[HSE] monoclinic HgCrTeO6 (C2/c): calculated electronic band gap = 2.62 eV
[r²SCAN] orthorhombic WNi2 (Immm): density = 13.77 g/cm^3, E_hull (compound itself excluded from the hull) = 24 meV atom⁻¹, cohesive energy per atom = 5.79 eV/atom, D(E_F) = 0.58 per eV per atom